DFT results

With LDA, we obtain for wurtzite ZnO with 4.17% of the anions replaced by Se (no applied stress or strain, modeled with a Zn48O46Se2 cell) (remark: not checked against measurements) a kt² of 7.1 %.
With LDA, we obtain for gadolinium-doped wurtzite GaN (16.7% of cation sites) (unstressed, disorder represented by a single Ga40Gd8N48 quasirandom cell) (remark: not checked against measurements) a kt² of 4.7 %.
With r²SCAN, we obtain for columnar-ordered Sc-substituted wurtzite GaN (Sc on 16.7% of cation sites, filled columns parallel to the c axis) (no applied stress or strain, modeled with a Ga40Sc8N48 cell) (remark: not checked against measurements) a kt² of 3.8 %.
With r2SCAN+rVV10, we obtain for yttrium-doped wurtzite GaN (33.3% of cation sites) ((0001) epitaxial film, -1% biaxial strain, alloy modeled by one Ga32Y16N48 SQS) (remark: not checked against measurements) a kt² of 8.5 %.
Calculations on magnesium-doped wurtzite BeO (16.7% of cation sites) (unstressed, disorder represented by a single Be40Mg8O48 quasirandom cell) with r2SCAN+rVV10 (remark: not checked against measurements) yield a kt² of 3.7 %.
Calculations on lanthanum-doped wurtzite Al0.83Sc0.17N (2.08% of cation sites) (unstressed, disorder represented by a single Al39Sc8LaN48 quasirandom cell) with r²SCAN (remark: the same calculation in r2SCAN+rVV10 missed its lab check) yield a kt² of 11.2 %.
Calculations on AlN (wurtzite), In content 16.7% of all cation sites, In in alternate (0001) layers only (no applied stress or strain, modeled with an Al40In8N48 cell) with LDA (remark: the same calculation in r2SCAN+rVV10 missed its lab check) yield a kt² of 5.9 %.
Calculations on magnesium-doped wurtzite ZnO (16.7% of cation sites) ((0001) epitaxial film, 0% biaxial strain, alloy modeled by one Zn40Mg8O48 SQS) with r²SCAN (remark: not checked against measurements) yield a kt² of 9.5 %.
With LDA, we obtain for dysprosium-doped wurtzite GaN (25% of cation sites) (unstressed, disorder represented by a single Ga36Dy12N48 quasirandom cell) (remark: not checked against measurements) a kt² of 7.8 %.
Calculations on indium-doped wurtzite Al0.67Sc0.33N (12.5% of cation sites) (unstressed, disorder represented by a single Al26Sc16In6N48 quasirandom cell) with LDA (remark: the same calculation in r2SCAN+rVV10 missed its lab check) yield a kt² of 21.5 %.
With r2SCAN+rVV10, we obtain for (Li, P)-codoped w-AlN with Li on 8.33% and P on 8.33% of cation sites (unstressed, disorder represented by a single Al40Li4P4N48 quasirandom cell) (remark: this method missed its lab check) a kt² of 5.2 %.
With LDA, we obtain for calcium-doped wurtzite ZnO (25% of cation sites) (unstressed, disorder represented by a single Zn36Ca12O48 quasirandom cell) (remark: not checked against measurements) a kt² of 20.2 %.
Calculations on (Ca, Zr)-codoped w-AlN with Ca on 25% and Zr on 25% of cation sites (unstressed, disorder represented by a single Al24Ca12Zr12N48 quasirandom cell) with r2SCAN+rVV10 (remark: this method missed its lab check) yield a kt² of 29.0 %.
With r²SCAN, we obtain for erbium-doped wurtzite GaN (4.17% of cation sites) (unstressed, disorder represented by a single Ga46Er2N48 quasirandom cell) (remark: not checked against measurements) a kt² of 1.9 %.
With HSE06, we obtain for scandium-doped wurtzite GaN (50% of cation sites) (unstressed, disorder represented by a single Ga24Sc24N48 quasirandom cell) (remark: not checked against measurements) a kt² of 23.0 %.
Calculations on indium-doped wurtzite GaN (8.33% of cation sites) ((0001) epitaxial film, -1% biaxial strain, alloy modeled by one Ga44In4N48 SQS) with r2SCAN+rVV10 (remark: not checked against measurements) yield a kt² of 1.4 %.
With r²SCAN, we obtain for (Na, Y)-codoped w-ZnO with Na on 4.17% and Y on 4.17% of cation sites (unstressed, disorder represented by a single Zn44Na2Y2O48 quasirandom cell) (remark: not checked against measurements) a kt² of 11.7 %.
Calculations on (Mg, Ti)-codoped w-GaN with Mg on 4.17% and Ti on 4.17% of cation sites (unstressed, disorder represented by a single Ga44Mg2Ti2N48 quasirandom cell) with HSE06 (remark: not checked against measurements) yield a kt² of 1.9 %.
With r2SCAN+rVV10, we obtain for (Mg, Hf)-codoped w-AlN with Mg on 16.7% and Hf on 16.7% of cation sites ((0001) epitaxial film, +3% biaxial strain, alloy modeled by one Al32Mg8Hf8N48 SQS) (remark: this method missed its lab check) a kt² of 38.7 %.
Calculations on wurtzite GaN with In on 16.7% of the cation sites ((0001) film at -3% biaxial strain, one quasi-random Ga40In8N48 cell) with LDA (remark: not checked against measurements) yield a kt² of 0.8 %.
With PBEsol, we obtain for scandium-doped wurtzite GaN (25% of cation sites) ((0001) epitaxial film, +3% biaxial strain, alloy modeled by one Ga36Sc12N48 SQS) (remark: not checked against measurements) a kt² of 17.4 %.
Calculations on gallium-doped wurtzite Al0.75Sc0.25N (8.33% of cation sites) ((0001) epitaxial film, +1% biaxial strain, alloy modeled by one Al32Sc12Ga4N48 SQS) with r2SCAN+rVV10 (remark: this method missed its lab check) yield a kt² of 18.6 %.
With LDA, we obtain for wurtzite GaN with Mg on 12.5% of the cation sites and Mo on 4.17% of the cation sites (stress-free, one quasi-random Ga40Mg6Mo2N48 cell) (remark: not checked against measurements) a kt² of 2.9 %.
With HSE06, we obtain for erbium-doped wurtzite AlN (4.17% of cation sites) (unstressed, disorder represented by a single Al46Er2N48 quasirandom cell) (remark: the same calculation in r2SCAN+rVV10 missed its lab check) a kt² of 7.9 %.
Calculations on (Mg, Ta)-codoped w-AlN with Mg on 16.7% and Ta on 8.33% of cation sites ((0001) epitaxial film, +1% biaxial strain, alloy modeled by one Al36Mg8Ta4N48 SQS) with PBEsol (remark: the same calculation in r2SCAN+rVV10 missed its lab check) yield a kt² of 16.8 %.
With HSE06, we obtain for (Be, Hf)-codoped w-AlN with Be on 12.5% and Hf on 12.5% of cation sites (unstressed, disorder represented by a single Al36Be6Hf6N48 quasirandom cell) (remark: the same calculation in r2SCAN+rVV10 missed its lab check; linear only in small fields) a kt² of 9.7 %.
Calculations on (Li, B)-codoped w-ZnO with Li on 16.7% and B on 16.7% of cation sites (unstressed, disorder represented by a single Zn32Li8B8O48 quasirandom cell) with PBEsol (remark: not checked against measurements) yield a kt² of 9.4 %.
Calculations on (Mg, Hf)-codoped w-AlN with Mg on 8.33% and Hf on 8.33% of cation sites ((0001) epitaxial film, -1% biaxial strain, alloy modeled by one Al40Mg4Hf4N48 SQS) with r2SCAN+rVV10 (remark: this method missed its lab check) yield a kt² of 8.4 %.
With r2SCAN+rVV10, we obtain for wurtzite AlN with Gd on 8.33% of the cation sites ((0001) film at +2% biaxial strain, one quasi-random Al44Gd4N48 cell) (remark: this method missed its lab check) a kt² of 12.9 %.
Calculations on wurtzite Ga0.75Sc0.25N with charge-compensating vacancies on 2.08% of cation sites and 2.08% of N sites (unstressed, disorder represented by a single Ga35Sc12N47 quasirandom cell) with PBEsol (remark: not checked against measurements) yield a kt² of 6.1 %.
With LDA, we obtain for (Zn, Si)-codoped w-GaN with Zn on 8.33% and Si on 8.33% of cation sites ((0001) epitaxial film, 0% biaxial strain, alloy modeled by one Ga40Zn4Si4N48 SQS) (remark: not checked against measurements) a kt² of 1.5 %.
Calculations on scandium-doped wurtzite GaN (8.33% of cation sites) (unstressed, disorder represented by a single Ga44Sc4N48 quasirandom cell) with HSE06 (remark: not checked against measurements) yield a kt² of 2.7 %.